Calculated properties

Sn2GaNaCl6 (R3) was studied in r²SCAN+rVV10, where its distance to the next valence band equals 0.15 eV.
Within r²SCAN+rVV10, C9H11BrN2O4 (P21) is found to have a distance to the next valence band of 0.00 eV.
C14H20ClIrN2S (P-1) was studied in r²SCAN+rVV10, where its distance to the next valence band equals 0.01 eV.
C4H16Cl4N2O2Pd (P21/c) was studied in r²SCAN+rVV10, where its distance to the next valence band equals 0.00 eV.